{"compound": "dimer-reconstructed Si(100)-(2×1) surface with each dimer atom capped by one Cl", "system": "etch step (*Ge)SiCl3 + *Ge-Cl → *Ge-*Ge + SiCl4(g) (SiCl4 leaving, with a neighbour's Cl; once the site has reacted with 2 Cl2; Ge in place of three of the site's Si neighbours), cell area 1.18 nm²", "method": "transition-state theory on HSE06-D3(BJ)//r2SCAN+rVV10 with a ωB97M-V cluster correction", "remark": "r2SCAN+rVV10 missed its lab check on barriers; includes the strain of a crowded layer", "base-10 logarithm of the rate constant over the barrier, in s⁻¹, at 25 °C": 4.7, "base-10 logarithm of the rate constant over the barrier, in s⁻¹, at 250 °C": 8.3, "base-10 logarithm of the rate constant over the barrier, in s⁻¹, at 600 °C": 10.3}
{"compound": "OH-covered a-SiO₂ with 4.1 OH nm⁻²", "system": "reaction O-H* + O-WCl4* → (O)2WCl3* + HCl (later ligand exchange; following O-H* + WCl5 → O-WCl4* + HCl; the grafted W is bonded to one O and one OH of the surface), surface supercell of 1.45 nm²", "method": "transition-state theory on HSE06-D3(BJ)//r2SCAN+rVV10", "remark": "r2SCAN+rVV10 missed its lab check on barriers; a higher saddle may lie on the way; a lower path may exist; one patch of a glass that a learned potential made; the products lie above the transition state", "log k (base 10, s⁻¹), 100 °C": 4.7, "log k (base 10, s⁻¹), 200 °C": 6.3, "log k (base 10, s⁻¹), 300 °C": 7.4, "log k (base 10, s⁻¹), 400 °C": 8.2}
{"compound": "hydroxylated (1̄11) surface of monoclinic ZrO₂, bearing 4.5 bridging OH groups per square nanometre", "system": "reaction O-Zr(NMe2)3* + H2O → O-Zr(NMe2)2(OH)* + HNMe2 (co-reactant's ligand exchange; following O-H* + Zr(NMe2)4 → O-Zr(NMe2)3* + HNMe2; the grafted Zr is bonded to two O of the surface), surface supercell of 1.33 nm²", "method": "transition-state theory on rev-vdW-DF2//r2SCAN+rVV10", "remark": "r2SCAN+rVV10 missed its lab check on barriers; a higher saddle may lie on the way; the barrier may be largely the molecule's release from another site", "common logarithm of the rate constant in s⁻¹ for the adsorbed reactant to cross the barrier at 400 °C": 4.4}
{"compound": "hydroxylated HfO₂ (monoclinic) (1̄11), 2.3 terminal + 2.3 bridging OH/nm^2", "system": "reaction O-H* + O-Hf(OMe)3* → (O)2Hf(OMe)2* + MeOH (later ligand exchange; following O-H* + Hf(OMe)4 → O-Hf(OMe)3* + MeOH; the grafted Hf is bonded to two O of the surface), surface supercell of 1.31 nm²", "method": "transition-state theory on HSE06-D3(BJ)//r2SCAN+rVV10", "remark": "r2SCAN+rVV10 missed its lab check on barriers; the products lie above the transition state", "log k (base 10, s⁻¹), 100 °C": -12.9, "log k (base 10, s⁻¹), 200 °C": -7.7, "log k (base 10, s⁻¹), 300 °C": -4.2, "log k (base 10, s⁻¹), 400 °C": -1.8}
{"compound": "β-phase Si₃N₄(0001) with surface group densities of 6.0 nm⁻² (NH₂) and 6.0 nm⁻² (NH)", "system": "reaction N-H* + Hf(NMe2)4 → N-Hf(NMe2)3* + HNMe2 (first ligand exchange), surface supercell of 1.50 nm²", "method": "transition-state theory on rev-vdW-DF2//r2SCAN+rVV10", "remark": "r2SCAN+rVV10 missed its lab check on barriers", "common logarithm of the rate constant in s⁻¹ for the adsorbed reactant to cross the barrier at 100 °C": 3.3, "common logarithm of the rate constant in s⁻¹ for the adsorbed reactant to cross the barrier at 200 °C": 5.3, "common logarithm of the rate constant in s⁻¹ for the adsorbed reactant to cross the barrier at 300 °C": 6.6, "common logarithm of the rate constant in s⁻¹ for the adsorbed reactant to cross the barrier at 400 °C": 7.5}
{"compound": "Ru(0001) with a terrace Cl density of 1.0 per nm²", "system": "etch step *RuO + *Cl → RuOCl(g) (the Ru is an adatom, and takes Cl from the terrace), cell area 1.01 nm²", "method": "transition-state theory on r2SCAN+rVV10", "remark": "not checked against measurements; a higher saddle may lie on the way; the products lie above the transition state", "base-10 logarithm of the rate constant over the barrier, in s⁻¹, at 25 °C": 5.0, "base-10 logarithm of the rate constant over the barrier, in s⁻¹, at 250 °C": 8.5, "base-10 logarithm of the rate constant over the barrier, in s⁻¹, at 600 °C": 10.3}
{"compound": "Si₀.₅Ge₀.₅(100)-(2×1) with one Cl per dimer atom", "system": "etch step (*Si)SiCl3 + Cl(g) → *Si• + SiCl4(g) (Cl• breaking the last Si-Si back bond; once the site has reacted with 2 Cl2), cell area 1.22 nm²", "method": "transition-state theory on rev-vdW-DF2//r2SCAN+rVV10", "remark": "r2SCAN+rVV10 missed its lab check on barriers; includes the strain of a crowded layer; one random arrangement of the alloy; semilocal DFT tends to lower or remove radicals' barriers", "lg(k/s⁻¹) at 25 °C, reactant already adsorbed": 5.7, "lg(k/s⁻¹) at 250 °C, reactant already adsorbed": 8.5, "lg(k/s⁻¹) at 600 °C, reactant already adsorbed": 10.0}
{"compound": "otherwise clean GaAs(110)", "system": "reaction Ga(CH3)2* → GaCH3* + CH3* (decomposition of an adsorbed fragment; the group's CH3 moves to a surface Ga atom that is bonded to its site, and its Ga atom bonds to a surface As atom that is two bonds from its site) at two bonded surface atoms (Ga-CH3 and As-Ga(CH3)2), 1.35 nm² cell", "method": "transition-state theory on HSE06-D3(BJ)//r2SCAN+rVV10", "remark": "r2SCAN+rVV10 missed its lab check on barriers; a lower path may exist", "log k (base 10, s⁻¹), 400 °C": 7.5, "log k (base 10, s⁻¹), 550 °C": 8.4, "log k (base 10, s⁻¹), 700 °C": 9.1}
{"compound": "clean Si(001)-2×1 with a single As atom immediately beneath the site", "system": "reaction SiH3CH3(g) → SiH2CH3* + H* (dissociative adsorption) at the two atoms of one dimer (bare Si and bare Si), surface supercell of 2.36 nm²", "method": "transition-state theory on r2SCAN+rVV10", "remark": "this method missed its lab check on barriers; its electronic state is in doubt", "common logarithm of the rate constant in s⁻¹ for the adsorbed reactant to cross the barrier at 400 °C": 9.6, "common logarithm of the rate constant in s⁻¹ for the adsorbed reactant to cross the barrier at 600 °C": 10.2, "common logarithm of the rate constant in s⁻¹ for the adsorbed reactant to cross the barrier at 800 °C": 10.6, "common logarithm of the rate constant in s⁻¹ for the adsorbed reactant to cross the barrier at 1000 °C": 10.9}
{"compound": "Si(001)-(2×1):H surface, apart from the reacting sites", "system": "reaction Cl* + H* → HCl(g) (recombinative desorption) at the two atoms of one dimer (Si-Cl and Sn-H), surface supercell of 2.36 nm²", "method": "transition-state theory on HSE06-D3(BJ)//r2SCAN+rVV10", "remark": "r2SCAN+rVV10 missed its lab check on barriers; the products lie above the transition state", "log k (base 10, s⁻¹), 400 °C": -1.7, "log k (base 10, s⁻¹), 600 °C": 1.7, "log k (base 10, s⁻¹), 800 °C": 3.8, "log k (base 10, s⁻¹), 1000 °C": 5.3}
{"compound": "clean GaAs(110)", "system": "reaction Zn (adatom) + Ga (top layer) → Zn (top layer) + Ga (adatom) (an adatom's exchange into the top layer), 1.35 nm² cell", "method": "transition-state theory on RPBE//r2SCAN+rVV10", "remark": "not checked against measurements", "log k (base 10, s⁻¹), 400 °C": 4.7, "log k (base 10, s⁻¹), 550 °C": 6.2, "log k (base 10, s⁻¹), 700 °C": 7.2}
{"compound": "HfF4(100)", "system": "ligand transfer F* + Si(CH3)4 → CH3* + SiF(CH3)3, which hands CH3 to a top Hf atom (originally bonded to 6 F), 1.52 nm² cell", "method": "transition-state theory on HSE06-D3(BJ)//r2SCAN+rVV10", "remark": "r2SCAN+rVV10 missed its lab check on barriers", "lg(k/s⁻¹) at 150 °C, reactant already adsorbed": -5.7, "lg(k/s⁻¹) at 250 °C, reactant already adsorbed": -2.4, "lg(k/s⁻¹) at 350 °C, reactant already adsorbed": -0.1}
{"compound": "otherwise uncovered Ge₀.₈₇₅Sn₀.₁₂₅(001)-2×1, commensurate with the germanium lattice at −1.9% strain", "system": "reaction H* + H* → H2(g) (recombinative desorption) at the two atoms of one dimer (Ge-H and Ge-H), surface supercell of 2.56 nm²", "method": "transition-state theory on HSE06-D3(BJ)//r2SCAN+rVV10", "remark": "r2SCAN+rVV10 missed its lab check on barriers; a higher saddle may lie on the way; one random arrangement of the alloy; other bonds change too; the surface rearranged as it relaxed", "log k (base 10, s⁻¹), 300 °C": -2.8, "log k (base 10, s⁻¹), 400 °C": -0.3, "log k (base 10, s⁻¹), 500 °C": 1.5}
{"compound": "hydroxylated anatase TiO2(001), with 4.7 terminal OH per nm²", "system": "reaction O-TiCl3* + H2O → O-TiCl2(OH)* + HCl (co-reactant's ligand exchange; following O-H* + TiCl4 → O-TiCl3* + HCl; the grafted Ti is bonded to one O and one OH of the surface), 1.28 nm² cell", "method": "transition-state theory on ωB97M-V//r2SCAN+rVV10", "remark": "r2SCAN+rVV10 missed its lab check on barriers; a higher saddle may lie on the way; the barrier may be largely the molecule's release from another site", "common logarithm of the rate constant in s⁻¹ for the adsorbed reactant to cross the barrier at 400 °C": 5.1}
{"compound": "bare GaN(10-10)", "system": "etch step Br2(g) → Br (on 1 Ga) + Br (on 1 N) (Br2 breaking its Br-Br bond), 0.99 nm² cell", "method": "transition-state theory on r2SCAN+rVV10", "remark": "not checked against measurements; a lower path may exist", "log10 of the rate constant in s⁻¹ for passage from the adsorbed state through the TS at 25 °C": 10.8, "log10 of the rate constant in s⁻¹ for passage from the adsorbed state through the TS at 250 °C": 11.4, "log10 of the rate constant in s⁻¹ for passage from the adsorbed state through the TS at 600 °C": 11.7}
{"compound": "bare GaAs(110) surface", "system": "reaction N (adatom) + As (top layer) → N (top layer) + As (adatom) (an adatom's exchange into the top layer), surface supercell of 1.35 nm²", "method": "transition-state theory on r2SCAN+rVV10", "remark": "not checked against measurements", "decadic logarithm of the kinetic constant in 1/s for an intermediate crossing the barrier at 400 °C": 2.2, "decadic logarithm of the kinetic constant in 1/s for an intermediate crossing the barrier at 550 °C": 4.1, "decadic logarithm of the kinetic constant in 1/s for an intermediate crossing the barrier at 700 °C": 5.4}